With DFT-PBEsol, we obtain for chlorine-site tellurium (Te_Cl) in SrHOCl in P63mc (1-in-8 replacement) a net spin magnetic moment per cell of 1 μ_B and a maximum local spin moment of 0.448 μ_B. Calculations on tin-site sodium (Na_Sn) in K2NiF4-type Ba2SnO4 (1-in-5 replacement) with v2-sregTM yield a net spin magnetic moment per cell of 3.001 μ_B. With MGGAC, we obtain for tin-site cobalt (Co_Sn) in chalcopyrite-type ZnSnP2 (1-in-8 replacement) a net spin magnetic moment per cell of 1.014 μ_B and a maximum local spin moment of 1.499 μ_B. With WC, we obtain for tungsten-site titanium (Ti_W) in h-WO3 in P6/mmm (doped with 11.1% titanium) a net spin magnetic moment per cell of 0.010 μ_B and a maximum local spin moment of 0.001 μ_B. With DFT-r2SCAN, we obtain for a neutral H interstitial in BaLa2RuO6 in R-3 (40-atom cell) a net spin magnetic moment per cell of 7 μ_B and a maximum local spin moment of 1.318 μ_B. With DFT-r2SCAN, we obtain for a neutral Mo vacancy in MoWO6 in P4mm (32-atom cell) (remark: doubtful: the moment doesn't fit the electron count, so bands are partly filled on this k-mesh) a net spin magnetic moment per cell of 0.630 μ_B and a maximum local spin moment of 0.093 μ_B. Calculations on a neutral indium vacancy defect (Vac_In) (site 1 of 7) in In7PAs4Sb2 in R3m (42-atom simulation cell) with BEEF-vdW yield a net spin magnetic moment per cell of 1.028 μ_B and a maximum local spin moment of 0.192 μ_B. With r²SCAN+D4, we obtain for Ba substituting for K in KBrF4 in I4/mcm (1 in 4) a net spin magnetic moment per cell of 1 μ_B and a maximum local spin moment of 0.192 μ_B.